1. ordered Cs0.6K0.4Au (R-3m): hybrid DFT (HSE06) calculated smallest valence-to-conduction band separation at the same k-point 1.73 eV